Crystal & Space group & Case & Functional & Remark & Result \\
\hline
Ga2Sb & P63/mmc & +1.2% uniaxial strain along [0001] & MVS & - & theoretical bandgap 0.0 eV \\
Al4AsSb3 & R3m & - & DFT-LDA & without LO-TO splitting & maximum zone-center phonon frequency (no LO-TO splitting) 362 cm⁻¹ \\
ordered Mg₀.₅Cd₀.₂₅Zn₀.₂₅O & I-42m & - & LC-ωPBE & - & theoretical bandgap 8.3 eV \\
Ga₂SSe₂ & Imm2 & - & GGA-PBEsol & - & static dielectric constant κ 11 \\
Cr₂Sn & I4/mmm & - & PET-OMat-S (machine-learned potential) & without LO-TO splitting & maximum zone-center phonon frequency (no LO-TO splitting) 296 cm⁻¹ \\
Cu₂CdPbTe₄ & I-42m & - & GGA-PBEsol & - & bulk modulus 48 GPa \\
ordered ZnTe₀.₂₅Se₀.₇₅ & P-43m & - & PET-MAD-S 1.6 (machine-learned potential) & - & polycrystalline transverse sound velocity 2.300 km s⁻¹; θD from the mean sound velocity 264.0 K \\
SiS2 & Pna21 & - & DFT-LDA & - & theoretical bandgap 2.8 eV \\
Y₂CuZnAs₂O₂ & P-4m2 & - & GGA-PBEsol & - & ΔHf -1.8 eV/atom \\
YPd₆Sb & P4/mmm & - & optPBE-vdW & - & volume per atom 17 Å³ per atom \\
C₃Ge₂Si & P3m1 & - & r²SCAN & - & ΔHf 0.1 eV/atom \\
LaAuGe & P-6m2 & - & HISS+SOC & - & near-Fermi-level density of states (DOS, window half-width ≈ 0.2 eV) 0.437 states/eV per atom; ⟨vF⟩ 3.760 10⁵ m/s \\